Within r2SCAN on HSE06 geometries, a pair made of an O-on-N substitution and the H interstitial (O(N)–H(i)) in zinc blende boron nitride (charge +1, spin 1/2, about C3v symmetry, nucleus: B with 4 N at 1.54 to 1.57 Å, 3.32 Å from the atom with the most spin, mean of 3 alike) (remark: this charge is never the stable one) is found to have a boron-11 quadrupole coupling constant (QCC) of -0.32 MHz and a N↑ − N↓ in the atom's Voronoi cell of 0.017 electrons.